Computed values

At the PBE+D3(BJ) level, WMo3S8 (No. 8) (uniaxial strain ε = +2% along [010]) shows a strain energy of 4.354 meV per atom and a uniaxial normal stress (compression negative) of 4.089 GPa.

According to vdW-DF-C09, MgZnO2 (P3m1) (+1.5% biaxial strain in the (0001) plane) has a strain energy of 2.546 meV per atom and an average in-plane stress (σ_xx + σ_yy)/2 (tensile > 0) of 1.891 GPa.

According to PBEsol, KAlRu2O6 (No. 44) (biaxial ε_∥ = -1%, (001) plane) has a strain energy of 2.059 meV per atom and an average in-plane stress (σ_xx + σ_yy)/2 (tensile > 0) of -2.886 GPa.

According to PBE+D3(BJ), WS2 (No. 194) ((0001) biaxial strain, ε_∥ = +2.4%, ε_⊥ = 0) has a strain energy of 17.86 meV per atom and an average in-plane stress (σ_xx + σ_yy)/2 (tensile > 0) of 6.685 GPa.

At the MACE-MPA-0 (machine-learned potential) level, HfZrNb2O8 (No. 6) (uniaxial strain ε = +0.75% along [001]) shows a strain energy of 0.199 meV per atom and a uniaxial normal stress (compression negative) of 0.753 GPa.

At the PET-MAD-S 1.6 (machine-learned potential) level, AgGaSeS (No. 24) (biaxial ε_∥ = -2%, (001) plane) shows a strain energy of 3.258 meV per atom and an average in-plane stress (σ_xx + σ_yy)/2 (tensile > 0) of -1.158 GPa.

According to PET-OMat-S (machine-learned potential), Ag3In4 (No. 139) ((001) biaxial strain, ε_∥ = +3%, ε_⊥ = 0) has a strain energy of 8.799 meV per atom and an average in-plane stress (σ_xx + σ_yy)/2 (tensile > 0) of 1.883 GPa.

According to Vashishta (force field), wurtzite InP (P63mc) (+2.4% uniaxial strain along [0001]) has a strain energy of 4.891 meV per atom and a uniaxial normal stress (compression negative) of 2.586 GPa.

At the GFN1-xTB (tight binding) level, In3GaN4 (No. 156) (biaxial ε_∥ = -1%, (0001) plane) shows a strain energy of 1.448 meV per atom and an average in-plane stress (σ_xx + σ_yy)/2 (tensile > 0) of -1.461 GPa.

According to MACE-MPA-0 (machine-learned potential), wurtzite AlP (P63mc) (+1% biaxial strain in the (0001) plane) has a strain energy of 2.457 meV per atom and an average in-plane stress (σ_xx + σ_yy)/2 (tensile > 0) of 1.869 GPa.

According to PBEsol, BaSr2Cl6 (No. 174) (biaxial ε_∥ = -3%, (0001) plane) has a strain energy of 11.69 meV per atom and an average in-plane stress (σ_xx + σ_yy)/2 (tensile > 0) of -2.461 GPa.

According to PET-OMAD-S+D3(BJ) (machine-learned potential), NaSbF6 (No. 225) (uniaxial strain ε = +1.6% along [110]) has a strain energy of 0.194 meV per atom and a uniaxial normal stress (compression negative) of 0.221 GPa.